Compound & Functional & Remark & Result \\
\hline
ZnP2(001) [P43212] with a Pt(100) [Fm-3m] overlayer & r2SCAN+rVV10 & - & shortest distance across 2.20 Å; interface dipole 1.59 eV \\
CuAlO2(10-10) [P63/mmc] with a Pt2Si(100) [I4/mmm] overlayer & r2SCAN+rVV10 & this method failed a lab check: work of separation & work of separation 1.18 J/m² \\
4H-SiC/a-La0.5Ta0.5O1.71N0.19 interface & dielectric-dependent PBE0 & a learned potential made the glass & calculated insulator gap 4.93 eV \\
Bi2OS2(001) [P4/nmm]/Si(110) [Fd-3m] stack, lattice match 4 & r2SCAN+rVV10 with HSE06 band edges & - & valence offset (film less substrate) -0.762 eV; conduction offset (film less substrate) -0.938 eV \\